DFT results

PET-OMat-S (machine-learned potential) predicts that Ta4Co3Ir3Al6 (space group Fmm2) has a volume of 14.7 Å³ per atom.